scandium indium titanium selenide Sc3In3TiSe8 [No. 166] | r2SCAN+rVV10 | Vzz at the Sc nucleus: -0.58 ×10²¹ V/m² | Sc quadrupolar asymmetry parameter ηQ: 0.09 | absolute value of eQV_zz/h at the scandium nucleus: 3.06 MHz | highest Sc NQR frequency: 0.655 MHz | Vzz at the In nucleus: -3.50 ×10²¹ V/m² | In quadrupolar asymmetry parameter ηQ: 0.04
intermetallic LaPdGa2 [No. 166] | r²SCAN | Vzz at the La nucleus: 2.39 ×10²¹ V/m² | La quadrupolar asymmetry parameter ηQ: 0.00 | absolute value of eQV_zz/h at the lanthanum nucleus: 11.9 MHz | highest La NQR frequency: 2.55 MHz | Vzz at the Pd nucleus: 1.53 ×10²¹ V/m² | Pd quadrupolar asymmetry parameter ηQ: 0.00
magnesium iron ruthenium phosphide MgFeRuP2 [No. 119] | r²SCAN | Vzz at the Mg nucleus: -0.88 ×10²¹ V/m² | Mg quadrupolar asymmetry parameter ηQ: 0.01 | absolute value of eQV_zz/h at the magnesium nucleus: 4.25 MHz | highest Mg NQR frequency: 1.27 MHz | Vzz at the Fe nucleus: -0.84 ×10²¹ V/m² | Fe quadrupolar asymmetry parameter ηQ: 0.98
YSb3O9 [No. 63] | r²SCAN | Vzz at the Y nucleus: -16.3 ×10²¹ V/m² | Y quadrupolar asymmetry parameter ηQ: 0.82
ytterbium tin germanide Yb2SnGe2 [No. 127] | r²SCAN | Vzz at the Sn nucleus: -19.1 ×10²¹ V/m² | Sn quadrupolar asymmetry parameter ηQ: 0.00 | Vzz at the Ge nucleus: -11.9 ×10²¹ V/m² | Ge quadrupolar asymmetry parameter ηQ: 0.14 | absolute value of eQV_zz/h at the germanium nucleus: 56.6 MHz | highest Ge NQR frequency: 9.42 MHz
yttrium orthochromite (YCrO3) [No. 15] | r2SCAN+U | Vzz at the Y nucleus: -8.46 ×10²¹ V/m² | Y quadrupolar asymmetry parameter ηQ: 0.87
Bi25O35(AsO4) [No. 1] | r²SCAN | Vzz at the As nucleus: -1.09 ×10²¹ V/m² | As quadrupolar asymmetry parameter ηQ: 0.40 | absolute value of eQV_zz/h at the arsenic nucleus: 8.21 MHz | highest As NQR frequency: 4.21 MHz
magnesium rhodium antimonide Mg3Rh3Sb [No. 166] | r²SCAN | Vzz at the Mg nucleus: 2.40 ×10²¹ V/m² | Mg quadrupolar asymmetry parameter ηQ: 0.44 | absolute value of eQV_zz/h at the magnesium nucleus: 11.6 MHz | highest Mg NQR frequency: 3.35 MHz | Vzz at the Rh nucleus: 3.19 ×10²¹ V/m² | Rh quadrupolar asymmetry parameter ηQ: 0.89
tantalum niobium nickel phosphide TaNbNiP [No. 11] | r²SCAN | Vzz at the P nucleus: 0.84 ×10²¹ V/m² | P quadrupolar asymmetry parameter ηQ: 0.59
lead neodymium aluminum oxide Pb2NdAl3O8 [No. 224] | r²SCAN | Vzz at the Pb nucleus: -45.3 ×10²¹ V/m² | Pb quadrupolar asymmetry parameter ηQ: 0.00 | Vzz at the Al nucleus: -1.60 ×10²¹ V/m² | Al quadrupolar asymmetry parameter ηQ: 0.41 | absolute value of eQV_zz/h at the aluminum nucleus: 5.67 MHz | highest Al NQR frequency: 1.65 MHz
ordered CsSr0.5Ca0.5I3 [No. 225] | r2SCAN+rVV10 | Vzz at the Cs nucleus: 0.00 ×10²¹ V/m² | Vzz at the Sr nucleus: 0.00 ×10²¹ V/m² | Vzz at the Ca nucleus: 0.00 ×10²¹ V/m² | Vzz at the I nucleus: 9.89 ×10²¹ V/m² | I quadrupolar asymmetry parameter ηQ: 0.00 | absolute value of eQV_zz/h at the iodine nucleus: 165 MHz
intermetallic BaAg4Al9 [No. 140] | r²SCAN | Vzz at the Ba nucleus: 1.66 ×10²¹ V/m² | Ba quadrupolar asymmetry parameter ηQ: 0.00 | absolute value of eQV_zz/h at the barium nucleus: 9.46 MHz | highest Ba NQR frequency: 4.73 MHz | Vzz at the Ag nucleus: -3.38 ×10²¹ V/m² | Ag quadrupolar asymmetry parameter ηQ: 0.84